{"formula": "Y3PdIn2", "sg": "#164", "xc": "r2SCAN", "remark": "without LO-TO splitting", "maximum zone-center phonon frequency (no LO-TO splitting) [cm⁻¹]": 176}
{"formula": "V4InGa", "sg": "#12", "xc": "PET-OMat-S (machine-learned potential)", "remark": "without LO-TO splitting", "maximum zone-center phonon frequency (no LO-TO splitting) [cm⁻¹]": 293}